Simulation summary

α-quartz silica, O-site As, spin state with total moment 0 μB for defect charge +3 and 1 μB for defect charge +2 | HISS (remark: it has rearranged away from the named sites; an unsure charge correction; a lower state was found; such values missed their lab check) | vertical emission energy for radiative capture of an electron by the defect in charge state +3 4.87 eV | vertical defect-to-conduction-band transition energy, initial charge +2 8.95 eV | vertical optical transition energy for hole ionization at q = +3 4.11 eV
threefold-coordinated C atom on a top-layer Si site (three C neighbors, one dangling bond) near the polar 4H-SiC/SiO2 interface in model 4, 0.9 Å into the 4H-SiC from interface 1, the Si face, (0001), of 4H-SiC against SiO2, total charge 0, reaction: among the atoms of C• + NH3, a step that breaks Si-N and forms C-N | HISS (remark: one path at one site in one model; a more direct path may be much lower; not checked against measurements) | relative energy of the transition state (zero: separated neutral dangling bond and NH3 gas molecule) 1.44 eV
Ru(0001) with a terrace Cl density of 1.0 per nm², etch step *RuO + *Cl → RuOCl(g) (the Ru is an adatom, and takes Cl from the terrace), simulation cell with a 1.01 nm² cross-section parallel to the surface | rev-vdW-DF2//r2SCAN+rVV10 (remark: not checked against measurements; a higher saddle may lie on the way; a structure isn't fully relaxed; its electronic state is in doubt; the open-shell product is less sure) | effective activation energy E_a,eff (largest uphill climb from any state to a later one, desorption included) 5.56 eV
cubic CdTe (cadmium telluride) in F-43m, 1/6[11-2](111) slip, cut through the narrowly spaced double layer, i.e. the glide set | LDA on r2SCAN geometries (remark: not checked against measurements) | unstable stacking fault energy γ_usf with relaxation only normal to the slip plane 600 mJ/m² | generalized stacking fault energy (GSFE) at the end of the slip path, relaxed only normal to the fault plane 16.4 mJ/m²
gas-phase dissociation FeCpCl(CO)⁻ → FeCp(CO)⁻ + Cl | ωB97M-V//ωB97X-D3(BJ) (remark: not checked against measurements; a ground state's spin is unsure; spin-contaminated) | ΔE of dissociation at 0 K 4.57 eV
(001)-oriented m-ZrO2 (P21/c) between two ruthenium (0001) electrodes shorted to each other, 8 cation planes thick, clamped to the polar phase's lattice, twofold axis a along the polar phase's long axis, hcp Ru strained to fit the film, abrupt single-domain model | r2SCAN+rVV10 (remark: not checked against measurements; the electrode is strained by up to 5.5%) | magnitude of E_⊥ in the film 0.0 MV/cm
O-site Cl dopant in amorphous InGaZnO (In/Ga/Zn = 1/3/6), O position, pre-defect bond distances (Å): 1.85 (Ga), 1.96 (Zn), 2.05 (Zn), 2.63 (In) | r²SCAN (remark: a learned potential made the glass; not checked against measurements; one site in one model; in a larger cell the conduction band may take its electrons) | E_c − ε(1+/1-) -0.88 eV
Mo(110) surface with a 1/2 ML (2×1) oxygen overlayer in threefold sites, Si atom (in C3H9Si; bonded to 3 C, and to O of the surface) of reacted SiHMe3 (split into C3H9Si (on O) and H (on Mo)), θ = 0.89 nm⁻² | PBEsol ΔSCF on r2SCAN+rVV10 geometries (remark: not checked against measurements; other products may be lower) | core-level Si 2p3/2 binding-energy shift (relative to Si bonded to H and 3 C in gaseous SiHMe3, after adding the adsorbate-free surface's work function) 0.03 eV
gaseous AlBrI2, name: bromodiiodoaluminium | ωB97M-V without VV10//ωB97X-D3(BJ) (remark: not checked against measurements) | isotropic static electronic polarizability 17.2 Å3
neutral Na atom interacting with a neutral Br atom in vacuum, ΔE = E_pair − ΣE_atom, lowest electronic state identified | scalar-relativistic PBE0 (remark: not checked against measurements) | pair interaction energy at an interatomic distance of 1.8 Å 0.158 eV | pair interaction energy at an interatomic distance of 2 Å -2.226 eV
the aqueous oxidation of the Si-H bond of SiH2(GeH3)-H (a cluster model of SiGe) by H2O2, 3 further explicit waters, etchant at 1 mol/L, multistep oxidation | r2SCAN-D4/SMD//B3LYP-D4 (remark: this method missed its lab check) | ΔG_RC relative to isolated reactants (T = 25 °C) 28.6 kJ/mol | Gibbs free energy of the intermediate (adduct) relative to the separated reactants at 25 °C 85.0 kJ/mol | relative free energy ΔG of transition state 2 (H–O formation with rupture of Si–H and O–O) at 25 °C with the separated reactants taken as zero 94.3 kJ/mol | Gibbs free energy change from the separated reactants to the product complex at 25 °C -392.8 kJ/mol
TiF2* → TiF* + F* on the Si/Ti-terminated C54-TiSi2(131) surface (lattice parameters a < b < c) | rev-vdW-DF2 (remark: this method missed its lab check; the saddle has no imaginary mode on a rigid slab; the surface itself rearranges) | intrinsic activation energy of the surface step, from the adsorbed reactant 1.18 eV
rearranged form of bare β-Si3N4(0001), after replacing 2 N by 3 O at 2.0 places per nm², simulation cell with a 1.50 nm² cross-section parallel to the surface | RPBE//r2SCAN+rVV10 (remark: a rebuilt layer, which a real surface needn't reach) | shift of the vacuum level from the unmodified surface, relative to the potential deep in the slab 0.30 eV
one additional Al atom in a densified amorphous SiO2 network, net charge 0, mean of the cells | DD-PBE0 on r2SCAN geometries (remark: not checked against measurements; the glass is a bond-switching model) | migration energy barrier to a distance of 10 Å, referenced to the lowest site 2.88 eV
gas-phase dissociative ionization e⁻ + Cu(NEtMe) → Cu + NEtMe⁺ (rearranged) + 2 e⁻ | B2GP-PLYP-D3(BJ)//ωB97X-D3(BJ) (remark: not checked against measurements) | reaction threshold energy from thermochemistry at 0 K 7.13 eV
Si dangling bond backed by two Si and one O near the SiO2/Si0.75Ge0.25(001) interface, with the Si0.75Ge0.25 strained to Si, 0.7 Å into the Si0.75Ge0.25 from interface 2, total charge 0, reaction: Si-H → H in one of that atom's back bonds | r2SCAN + harmonic transition-state theory (remark: one path at one site in one model; only H's modes are counted, with one too many at the saddle; no tunnelling; the same calculation in HSE06 missed its lab check) | k_f,H/k_f,D at 125 °C 1.4 | k_f,H/k_f,D at 400 °C 1.2
tetragonal (P42/nmc) phase of ZrO2 doped with Mg on 9.38% of cation sites, with 4.69% of the O sites vacant for charge compensation, cell and ions relaxed to zero stress, single Zr29Mg3O61 SQS cell | r²SCAN (remark: not checked against measurements) | shortest lattice parameter of the pseudocubic cell 5.082 angstrom | middle pseudocubic lattice parameter 5.086 angstrom | long-axis lattice parameter of the pseudocubic cell 5.153 angstrom
a-InGaZnO4 model prepared by cooling at 270 K/ps, O atom (bonded to 3 Ga and 1 Zn; 3.14 Å from the defect) at an O vacancy holding one H (charge +1; as H on metal; the missing O was bonded to 1 In and 3 Zn; nearest metals Zn at 1.9 Å, Zn at 1.9 Å, Zn at 2.3 Å, In at 2.4 Å and Ga at 3.6 Å) | LAK on r2SCAN geometries (remark: such values missed their lab check; a learned potential made the glass) | C_Q(¹⁷O) -2.88 MHz
Σ5 (310)[001] symmetric tilt grain boundary in diamond-cubic Si | HSE06 (remark: not checked against measurements) | GBE (grain boundary energy) 0.402 J/m²
an isolated pair of neutral Mg and Rh atoms, lowest electronic state found, relative to the separate atoms | scalar-relativistic ωB97M-V (remark: not checked against measurements) | pair interaction energy at an interatomic distance of 1.8 Å 1.122 eV | pair interaction energy at an interatomic distance of 2 Å -0.665 eV | pair interaction energy at an interatomic distance of 2.2 Å -1.303 eV
MoSi2 in I4/mmm, off-center H on Si's site | r2SCAN + defect scattering theory (remark: not checked against measurements; only the initial slope, as a whole at.% may add far less; may not be converged with the cell's size) | orientationally averaged specific residual resistivity (dilute limit) 159 μΩ cm per at.% | specific residual resistivity along the a axis (dilute limit) 159 μΩ cm per at.% | out-of-plane (c-axis) residual resistivity per at.%, dilute limit 159 μΩ cm per at.%
neutral Cr atom interacting with a neutral Te atom in vacuum, lowest-energy electronic state found | scalar-relativistic r2SCAN | highest occupied molecular orbital energy at a separation of 2.2 Å -4.47 eV
gaseous ZnC12H24N2S4 in the saturated vapor over solid Zn2(C6H12NS2)4 (C6H12NS2 has SMILES CCN(C(=S)[S-])C(C)C), molecular crystal in the P21/c structure, primitive cell of 2 formula units | rev-vdW-DF2 (remark: this method missed its lab check on differences between like compounds; melting and decomposition are ignored; this method overstates metal-organics' vapor pressures, on average over tenfold; this functional's sublimation energies depend on the pseudopotentials) | mole fraction at T(P_vap = 1 Torr) 1
Ba-substituted perovskite SrTiO3 (1 Ba on Sr sites per 4 formula units), (001) film clamped to the lattice of LaNiO3, space group Cmm2, pseudocubic axes a ≤ b | r2SCAN+rVV10 (remark: this method missed its lab check; for one orientation of the dopants; the cell is polar, so this may be a frozen ferroelectric's response; r2SCAN+rVV10 missed a lab check of how strain shifts anatase's soft mode; omits the quantum motion that keeps real SrTiO3 non-polar) | soft-mode frequency along the a axis 173 cm^-1 | ω_soft (E ∥ b) 84 cm^-1 | ω_soft (E ∥ c) 77 cm^-1 | soft-mode fraction of the ionic dielectric constant along a 0.13 | Δε_soft/ε_ion along b 0.22 | soft-mode fraction of the ionic dielectric constant along c 0.37
SiMe3(OEt) adsorbed on bare TiN(100), adsorbed without dissociation, 0.86/nm² | rev-vdW-DF2 | shortest O-Ti bond length between adsorbate and surface 2.45 angstrom
SiGe (space group F-43m) doped with 7.3×10²⁰ cm⁻³ Al occupying 3.12% of the Si sublattice, ordered alloy supercell, periodic charge-neutral doping, pristine r2SCAN lattice constants, SOC not included | r²SCAN (remark: the same calculation in HSE06 missed its lab check) | calculated bandgap shift of the undoped host with the same number of holes and a uniform compensating background 0.016 eV | optical mass of the pristine host at the same hole density with compensating jellium 0.318 m₀ | bare plasma energy of the undoped host with the same number of holes in jellium 1.78 eV
a-In–Ga–Zn–O with cation ratio In:Ga:Zn = 5:1:6, O atom (neighbours Zn at 2.06 Å (which has 4 O), In at 2.09 Å (4 O), In at 2.12 Å (5 O); 2.04 Å from the defect) at an O vacancy (charge +2; the missing O was bonded to 4 In; nearest metals In at 1.8 Å, In at 2.2 Å, In at 2.2 Å, In at 2.8 Å and In at 3.6 Å) | HSE06 on r2SCAN geometries (remark: such values missed their lab check; a learned potential made the glass; includes a lasting rearrangement of the glass) | C_Q(¹⁷O) 5.58 MHz | η (EFG) 0.37
aqueous-phase scission of the silicon–oxygen bond in Si(OH)3-OSiF3 (a molecular model for SiO2) by HF, associative pathway, 3 additional explicit waters, etchant concentration 1 mol/L | ωB97M-V/SMD//B3LYP-D4 (remark: this method missed its lab check) | electronic part (gas phase) of the Gibbs activation barrier at 25 °C -9.6 kJ/mol | implicit-solvent correction to the activation free energy at 25 °C -10.8 kJ/mol | zero-point energy contribution to the Gibbs free energy of activation at 25 °C 6.7 kJ/mol | thermal enthalpy component of the free energy barrier at 25 °C -1.9 kJ/mol | activation entropy term −TΔS‡ at 25 °C 56.4 kJ/mol
vacancy-compensated Ba-doped Pca2₁ ZrO2, Ba on 3.12% of cation sites and vacancies on 1.56% of O sites, (111) film under +2% biaxial strain, one quasirandom Zr31BaO63 supercell, lowest of the unconstrained polarization-reversal paths found, 32 f.u. reversed | HSE06 on r2SCAN+rVV10 geometries (remark: not checked against measurements) | energy barrier to polarisation reversal, ΔE_b 35.5 meV per formula unit
the reaction CHCCCHCHC* → CCHCHC* + CHC* on Ir(211) | rev-vdW-DF2 (remark: not checked against measurements) | reaction energy with each species adsorbed separately -0.47 eV
gaseous Si(iPr)4, name: tetraisopropylsilane | ωB97M-V//ωB97X-D3(BJ) | weight of C-centered 2p orbitals in the vertical-ionization hole orbital 60 % | weight of H-centered 1s orbitals in the vertical-ionization hole orbital 20 % | weight of Si-centered 3p orbitals in the vertical-ionization hole orbital 16 % | hole-orbital RMS radius (vertical ionisation) 2.4 angstrom
Sn-substituted rutile TiO2 (1 Sn_Ti per 8-f.u. cell), (110) film at +2% biaxial strain, space group Cm, the ideal rutile cell's axes a ≤ b, single domain at 0 K and fixed strain | LDA (remark: the same calculation in r2SCAN+rVV10 missed its lab check; the cell is polar, so this may be a frozen ferroelectric's response; undoped rutile TiO2 comes out much too soft) | minimum principal static relative permittivity 86.9 | intermediate principal static relative permittivity 128 | maximum principal static relative permittivity 432